Simulation summary

1. substrate-free HfO2 film 6 cation layers thick, cut parallel to the (100) plane of the antipolar Pbca crystal, indexed on a 10.0 × 5.2 × 5.0 Å cell, with 1 × (O replaced by 2 F) on each face per 26 Å² cell: r2SCAN+rVV10 (remark: not checked against measurements; the k-mesh can miss a band edge) mean ionization potential (IP) of the top and bottom surfaces 9.06 eV, electron affinity χ (two-surface average) 4.21 eV, calculated E_gap (counting any surface states) 4.84 eV
2. free-standing (111) slab of polar orthorhombic (Pca21) ZrO2 with 5 cation layers, polar axis c, with 1 × (OH⁻ added on the positive face and H⁺ added on the negative face) per 46 Å² cell: one-shot HSE06 on r2SCAN+rVV10 orbitals and geometries (remark: not checked against measurements; sensitive to the arrangement of H; the k-mesh can miss a band edge) ionization potential E_vac − E_VBM at the positively polarized surface 7.28 eV, IP on the negative side of the polarization 6.90 eV, electron affinity (EA) on the face with positive polarisation charge 1.96 eV, electron affinity χ of the negatively poled surface 1.57 eV, calculated E_gap (counting any surface states) 5.32 eV
3. m-Hf0.5Zr0.5O2 (010) slab in vacuum (P21/c, 6 cation layers), Hf and Zr in alternate planes, with 4 H2O taken up on each face per 27 Å² cell: HSE06 on r2SCAN+rVV10 geometries (remark: this method missed its lab check; some molecules are loosely bound and turn easily; sensitive to the arrangement of H; the k-mesh can miss a band edge) ionisation potential from the bulk valence band maximum at the higher-vacuum-level face 7.59 eV, ionisation energy from the bulk band edge (face with the lower vacuum level) 6.37 eV